Simulation summary

Crystal; Symmetry; System; Method; Largest lasting moment of a d shell in the paramagnet [μB]; Largest instantaneous moment of a d shell [μB]
FeAlGe; No. 131; Ga dopant on an Al site, Ga doping level: 25%; PBEsol+DMFT; 0.261; 1.679